{"formula": "Zr4NbC5", "sg": "I4/mmm", "xc": "r2SCAN", "surface energy of the lowest termination of the easiest face at the C-rich limit [J/m²]": 1.57, "work function of the lowest termination of the easiest face at the C-rich limit [eV]": 3.69}
{"formula": "PtSc6S4", "sg": "Cmcm, orthorhombic", "xc": "r2SCAN", "net moment [μB per atom]": 0.00}